rhombohedral SnSb2Se2Te2 [R3m, no. 160], two-dimensional (2D) nanosheet, 1 ML by PBEsol+D3(BJ) (remark: doubtful: it includes the strain energy of another functional's geometry) → heat of formation -0.15 eV per atom
orthorhombic Na2SeO4 [Fddd, no. 70], neutral O vacancy, periodic cell with 28 atoms by DFT-PBEsol → average nearest-neighbor outward relaxation at the defect site -0.206 Å, max. displacement of host atoms 0.280 Å
monoclinic WReS3Te [P21/m, no. 11], two-dimensional (2D) nanosheet, thickness of 3 layers by r2SCAN+rVV10 (remark: doubtful) → vacuum work function 4.83 eV
orthorhombic SnS (010) surface [Pnma, no. 62], 4.0 Å thick by DFT-PBEsol → E_vac − E_CBM 3.97 eV; vs lab value: SnS (Pnma): electron affinity 3.65 eV (single crystal, 300 K, XPS and IPES)
rhombohedral BiSbTe3 [R3m, no. 160], two-dimensional (2D) nanosheet, 1 ML by r2SCAN+D3(BJ) → harmonic average of the effective mass of holes over crystal directions 0.391 m_e
ScTi3N4 [Pm-3m], Al substituting for Ti, 1 in 12 by MACE-MPA-0 (machine-learned potential) → energy of substitution 1.77 eV
rhombohedral GeBi2Te4 [R3m, no. 160] by rSCAN (remark: doubtful) → m_e* 0.34 m_e
monoclinic Cs3TlPb4Br12 [Pm, no. 6] by AM05 → harmonic average of the effective mass of holes over crystal directions 2.857 m_e
orthorhombic TiSi (010) surface [Cmmm, no. 65], 4.1 Å thick by LDA (VWN) → density of states N(E) averaged over approximately E_F ± 0.2 eV 0.539 states/eV per atom
rhombohedral InGaSe2 [R3m, no. 160], two-dimensional (2D) nanosheet, 1 ML by HSE06@PBE (remark: doubtful) → VBM depth below vacuum 6.49 eV
bcc Mo (111) surface, 4.5 Å thick by SCAN (remark: doubtful) → vacuum work function 3.93 eV; vs lab value: work function 4.55 eV (bcc, single crystal, (111) face)
R8 Si (11-20) surface [R-3, no. 148], H-capped slab of thickness 16.4 Å by DFT (r2SCAN) → slab thickness between the outermost non-H nuclei 16.22 Å, closest contact distance among atoms other than hydrogen 2.311 Å